At the HSE06 level, an O vacancy with added F near the interface of Hf0.5Zr0.5O2/SiO2 on Si(001) (0.1 Å into the amorphous SiO2 from interface 2, the first interface of SiO2 with Hf0.5Zr0.5O2) (remark: one site in one model; not checked against measurements) shows a F binding energy (positive if bound) relative to interstitial F 1.5 Å into amorphous SiO$_2$, Fermi level at the VBM of Si of 0.94 eV, an E$_b$ (>0 bound) vs. interstitial F at 1.5 Å in a-SiO$_2$, E$_F$ at Si mid-gap of 0.94 eV and a binding energy of F relative to an interstitial F 1.5 Å into the amorphous SiO$_2$, E$_F$ at the conduction-band minimum of Si (positive = bound) of 0.69 eV.